DFT results

La3Mg3PtIn2 (#189) by DFT (r2SCAN) → unscreened Drude plasma frequency ħω_p 2.48 eV, lowest plasmon energy 11.61 eV, plasmonic quality factor −ε_1/ε_2 at 633 nm 0.04, total solar absorptance of an opaque surface 43 %, daylight transmittance of a 10 nm film 25 %, energy width ΔE of the hyperbolic window 0.00 eV
La4PtGa3 (Pmm2) by DFT (r2SCAN) → unscreened Drude plasma frequency ħω_p 2.21 eV, minimum Drude plasma frequency over polarization directions 1.69 eV, lowest plasmon energy 12.27 eV, plasmonic quality factor −ε_1/ε_2 at 633 nm 0.13, total solar absorptance of an opaque surface 43 %, daylight transmittance of a 10 nm film 26 %
Tb2B2C3 (#65) by DFT (r2SCAN) → unscreened Drude plasma frequency ħω_p 3.47 eV, minimum Drude plasma frequency over polarization directions 3.25 eV, lowest plasmon energy 15.64 eV, total solar absorptance of an opaque surface 51 %, daylight transmittance of a 10 nm film 28 %, energy width ΔE of the hyperbolic window 0.00 eV
Y6ScS8 (Fm-3m) by DFT (r2SCAN) → unscreened Drude plasma frequency ħω_p 4.35 eV, lowest plasmon energy 2.33 eV, spectral width of the transmission window above the plasmon 0.00 eV, plasmonic quality factor −ε_1/ε_2 at 633 nm 1.7, total solar absorptance of an opaque surface 39 %, daylight transmittance of a 10 nm film 85 %
BiMg2O4 (#12) by DFT (r2SCAN) → unscreened Drude plasma frequency ħω_p 1.75 eV, minimum Drude plasma frequency over polarization directions 0.42 eV, lowest plasmon energy 1.36 eV, threshold photon energy ħω_ib for interband absorption 2.30 eV, spectral width of the transmission window above the plasmon 0.94 eV, total solar absorptance of an opaque surface 81 %
CrMnIr6 (#123) by DFT (r2SCAN) → unscreened Drude plasma frequency ħω_p 5.87 eV, minimum Drude plasma frequency over polarization directions 5.46 eV, total solar absorptance of an opaque surface 30 %, daylight transmittance of a 10 nm film 9 %, energy width ΔE of the hyperbolic window 0.00 eV, interband ε_2 averaged over 800–2500 nm 61
ScZr2 (#12) by DFT (r2SCAN) → unscreened Drude plasma frequency ħω_p 2.75 eV, minimum Drude plasma frequency over polarization directions 2.31 eV, lowest plasmon energy 8.93 eV, total solar absorptance of an opaque surface 40 %, daylight transmittance of a 10 nm film 18 %, energy width ΔE of the hyperbolic window 0.00 eV
TiTaFe4 (F-43m) by DFT (r2SCAN) → unscreened Drude plasma frequency ħω_p 3.61 eV, lowest plasmon energy 9.60 eV, plasmonic quality factor −ε_1/ε_2 at 633 nm 0.02, total solar absorptance of an opaque surface 40 %, daylight transmittance of a 10 nm film 15 %, interband ε_2 averaged over 800–2500 nm 38
Hf3MnIr2 (#65) by DFT (r2SCAN) → unscreened Drude plasma frequency ħω_p 4.69 eV, minimum Drude plasma frequency over polarization directions 3.32 eV, lowest plasmon energy 16.33 eV, total solar absorptance of an opaque surface 46 %, daylight transmittance of a 10 nm film 19 %, energy width ΔE of the hyperbolic window 0.00 eV
Nb5Si2P (#140) by DFT (r2SCAN) → unscreened Drude plasma frequency ħω_p 4.65 eV, minimum Drude plasma frequency over polarization directions 4.53 eV, lowest plasmon energy 20.58 eV, plasmonic quality factor −ε_1/ε_2 at 633 nm 0.03, total solar absorptance of an opaque surface 39 %, daylight transmittance of a 10 nm film 25 %
TaNb14Sb (P4/mmm) by DFT (r2SCAN) → unscreened Drude plasma frequency ħω_p 5.32 eV, lowest plasmon energy 21.07 eV, plasmonic quality factor −ε_1/ε_2 at 633 nm 0.30, total solar absorptance of an opaque surface 34 %, daylight transmittance of a 10 nm film 23 %, energy width ΔE of the hyperbolic window 0.00 eV
Ta2MnRu (#123) by DFT (r2SCAN) → unscreened Drude plasma frequency ħω_p 5.01 eV, minimum Drude plasma frequency over polarization directions 4.96 eV, lowest plasmon energy 23.08 eV, total solar absorptance of an opaque surface 44 %, daylight transmittance of a 10 nm film 13 %, energy width ΔE of the hyperbolic window 0.00 eV
V2MnCoIr2Al2 (#115) by DFT (r2SCAN) → unscreened Drude plasma frequency ħω_p 3.28 eV, minimum Drude plasma frequency over polarization directions 3.11 eV, lowest plasmon energy 20.00 eV, total solar absorptance of an opaque surface 47 %, daylight transmittance of a 10 nm film 22 %, energy width ΔE of the hyperbolic window 0.00 eV
IrPtZnAl (#99) by DFT (r2SCAN) → unscreened Drude plasma frequency ħω_p 5.29 eV, minimum Drude plasma frequency over polarization directions 4.55 eV, lowest plasmon energy 20.32 eV, plasmonic quality factor −ε_1/ε_2 at 633 nm 0.25, total solar absorptance of an opaque surface 41 %, daylight transmittance of a 10 nm film 32 %
Ag3Au2Bi2 (#12) by DFT (r2SCAN) → unscreened Drude plasma frequency ħω_p 4.76 eV, minimum Drude plasma frequency over polarization directions 4.35 eV, lowest plasmon energy 10.23 eV, plasmonic quality factor −ε_1/ε_2 at 633 nm 0.51, total solar absorptance of an opaque surface 32 %, daylight transmittance of a 10 nm film 20 %
AgAuAl (P-6m2) by DFT (r2SCAN) → unscreened Drude plasma frequency ħω_p 6.95 eV, minimum Drude plasma frequency over polarization directions 5.80 eV, lowest plasmon energy 12.06 eV, plasmonic quality factor −ε_1/ε_2 at 633 nm 0.38, total solar absorptance of an opaque surface 28 %, daylight transmittance of a 10 nm film 17 %